Calculations on Si₂Cl₆ adsorbed on OH-terminated 4H-SiC(0001), with one OH on each top Si atom (non-dissociative adsorption, θ = 1.02 nm⁻²) with HSE06-D3//r2SCAN+rVV10 (remark: not checked against measurements; an idealized termination) yield an electronic adsorption energy ΔE_ads, exothermic negative of -0.59 eV. With r2SCAN+rVV10+SOC, we obtain for Ir_Pd in free-standing monolayer penta-PdSe₂ (remark: such values missed their lab check) an ε(+1/0) − E_v of -0.35 eV, an E_c − ε(+1/0) of 1.95 eV, a charge-state transition energy E(+1/0) on the absolute vacuum scale of -5.95 eV, an ε(0/-1) − E_v of 1.05 eV, an E_c − ε(0/-1) of 0.56 eV and a charge-state transition energy E(0/-1) on the absolute vacuum scale of -4.56 eV. With HSE06 on r2SCAN geometries, we obtain for a Ga atom (bonded to 4 O; 3.96 Å from the defect) at an O vacancy holding one H (charge +1; as H on metal; the missing O was bonded to 2 Ga and 1 Zn; nearest metals Zn at 2.2 Å, Ga at 2.2 Å, Ga at 2.4 Å, Zn at 2.8 Å and Ga at 3.2 Å) in amorphous InGaZnO₄ (remark: such values missed their lab check; a learned potential made the glass) a C_Q (e²qQ/h) of ⁷¹Ga of -12.2 MHz. With PW6B95-D3(BJ)//ωB97X-D3(BJ), we obtain for the addition channel of the gas-phase MoO₂F₂ + Si₂H₆ reaction leading to Mo(SiH₃O)₂F₂ (remark: not checked against measurements) a ΔH of reaction at 298 K of -130.5 kJ/mol.